First-principles data

| formula | space group | method | average net Bader charge per Y atom [e] | average net Bader charge per Ru atom [e] | average net Bader charge per In atom [e] |
|---|---|---|---|---|---|
| cubic Y4RuIn | No. 216 | DFT-r2SCAN | 1.14 | -2.83 | -1.67 |